{"formula": "MnFe2", "sg": "Fmmm", "xc": "MEAM (force field)", "remark": "without LO-TO splitting", "highest zone-center phonon frequency [cm-1]": 247}
{"formula": "trigonal Mg3Pb3Se5Te", "sg": "P3m1", "xc": "PET-OMat-S (machine-learned potential)", "remark": "without LO-TO splitting", "highest zone-center phonon frequency [cm-1]": 271}
{"formula": "TlNbF8", "sg": "Amm2", "xc": "SevenNet-0 (machine-learned potential)", "remark": "without LO-TO splitting", "highest zone-center phonon frequency [cm-1]": 697}
{"formula": "triclinic C42F28", "sg": "P-1", "xc": "rVV10", "remark": "without LO-TO splitting", "highest zone-center phonon frequency [cm-1]": 1627}
{"formula": "trigonal BaPtTeS6", "sg": "P312", "xc": "MACE-MPA-0 (machine-learned potential)", "remark": "without LO-TO splitting", "highest zone-center phonon frequency [cm-1]": 340}
{"formula": "orthorhombic Hf2AuAg", "sg": "Pmma", "xc": "PET-OMAD-S (machine-learned potential)", "remark": "without LO-TO splitting", "highest zone-center phonon frequency [cm-1]": 163}
{"formula": "tetragonal Sc4Rh8Zn2AlGa", "sg": "I4/mmm", "xc": "PET-OMat-S (machine-learned potential)", "remark": "without LO-TO splitting", "highest zone-center phonon frequency [cm-1]": 304}
{"formula": "tetragonal Y2Ga2Ti2N", "sg": "I4/mmm", "xc": "PET-MAD-S 1.6 (machine-learned potential)", "remark": "without LO-TO splitting", "highest zone-center phonon frequency [cm-1]": 649}
{"formula": "rhombohedral AuAlSe2", "sg": "R-3m", "xc": "DFT (PBEsol)", "remark": "without LO-TO splitting", "highest zone-center phonon frequency [cm-1]": 371}
{"formula": "orthorhombic GaNbF8", "sg": "Cmmm", "xc": "PET-MAD-S 1.6+D3(BJ) (machine-learned potential)", "remark": "without LO-TO splitting", "highest zone-center phonon frequency [cm-1]": 747}
{"formula": "cubic Nb15In", "sg": "Pm-3m", "xc": "PET-OMat-S (machine-learned potential)", "remark": "without LO-TO splitting", "highest zone-center phonon frequency [cm-1]": 219}
{"formula": "tetragonal Rh4Zn3P", "sg": "I4/mmm", "xc": "DFT (PBEsol)", "remark": "without LO-TO splitting", "highest zone-center phonon frequency [cm-1]": 284}
{"formula": "monoclinic HfGeSi4N8", "sg": "Pm", "xc": "MACE-MPA-0 (machine-learned potential)", "remark": "without LO-TO splitting", "highest zone-center phonon frequency [cm-1]": 956}
{"formula": "NbCo4Al3", "sg": "I4/mmm", "xc": "SevenNet-l3i5 (machine-learned potential)", "remark": "without LO-TO splitting", "highest zone-center phonon frequency [cm-1]": 327}
{"formula": "cubic Au2CoSn", "sg": "F-43m", "xc": "optPBE-vdW", "remark": "without LO-TO splitting", "highest zone-center phonon frequency [cm-1]": 125}
{"formula": "orthorhombic Ba2IrCuZn4", "sg": "Amm2", "xc": "PET-MAD-S 1.6 (machine-learned potential)", "remark": "without LO-TO splitting", "highest zone-center phonon frequency [cm-1]": 185}
{"formula": "monoclinic TaCu5", "sg": "C2/m", "xc": "DFT (PBEsol)", "remark": "without LO-TO splitting", "highest zone-center phonon frequency [cm-1]": 245}
{"formula": "rhombohedral Ni3Pb4", "sg": "R-3m", "xc": "MACE-MPA-0 (machine-learned potential)", "remark": "without LO-TO splitting", "highest zone-center phonon frequency [cm-1]": 167}
{"formula": "cubic LiNbRhTl", "sg": "F-43m", "xc": "DFT (PBEsol)", "remark": "without LO-TO splitting", "highest zone-center phonon frequency [cm-1]": 395}
{"formula": "trigonal GaAl5P5Sb", "sg": "P3m1", "xc": "PET-OMat-S (machine-learned potential)", "remark": "without LO-TO splitting", "highest zone-center phonon frequency [cm-1]": 450}
{"formula": "rhombohedral CaHgPH", "sg": "R-3m", "xc": "DFT (PBEsol)", "remark": "without LO-TO splitting", "highest zone-center phonon frequency [cm-1]": 1185}
{"formula": "monoclinic LiY2OsO6", "sg": "P2_1/c", "xc": "SevenNet-0 (machine-learned potential)", "remark": "without LO-TO splitting", "highest zone-center phonon frequency [cm-1]": 666}
{"formula": "zinc(II) chloride", "case": "2D form, under an in-plane biaxial strain of +1.5%", "xc": "DFT (PBEsol)", "remark": "without LO-TO splitting", "highest zone-center phonon frequency [cm-1]": 270}
{"formula": "CdMg3Zn4Se8", "sg": "P3m1", "xc": "PET-OMAD-S (machine-learned potential)", "remark": "without LO-TO splitting", "highest zone-center phonon frequency [cm-1]": 321}
{"formula": "C3H6N2S", "sg": "P21/c", "case": "at 0.5 GPa", "xc": "PET-OMAD-S+D3(BJ) (machine-learned potential)", "remark": "without LO-TO splitting", "highest zone-center phonon frequency [cm-1]": 3359}
{"formula": "cubic Ti3Au", "sg": "Pm-3m", "case": "cell parameters taken from Ti3Cu", "xc": "r2SCAN meta-GGA", "remark": "without LO-TO splitting", "highest zone-center phonon frequency [cm-1]": 298}
{"formula": "orthorhombic Ta5V3N8", "sg": "Amm2", "xc": "MACE-MPA-0 (machine-learned potential)", "remark": "without LO-TO splitting", "highest zone-center phonon frequency [cm-1]": 672}
{"formula": "monoclinic Sr2ZrTiO6", "sg": "C2/m", "xc": "rigid-ion Morse (force field)", "remark": "without LO-TO splitting", "highest zone-center phonon frequency [cm-1]": 914}
{"formula": "rhombohedral Ge3Sn6C", "sg": "R3m", "xc": "PET-OMAD-S (machine-learned potential)", "remark": "without LO-TO splitting", "highest zone-center phonon frequency [cm-1]": 514}
{"formula": "orthorhombic HRhS2", "sg": "Pmn2_1", "xc": "PET-MAD-S 1.6+D3(BJ) (machine-learned potential)", "remark": "without LO-TO splitting", "highest zone-center phonon frequency [cm-1]": 2586}
{"formula": "hexagonal MgZnPb", "sg": "P6_3/mmc", "xc": "DFT (PBEsol)", "remark": "without LO-TO splitting", "highest zone-center phonon frequency [cm-1]": 249}
{"formula": "orthorhombic PtCo3B2", "sg": "Fmm2", "xc": "PET-OMat-S (machine-learned potential)", "remark": "without LO-TO splitting", "highest zone-center phonon frequency [cm-1]": 509}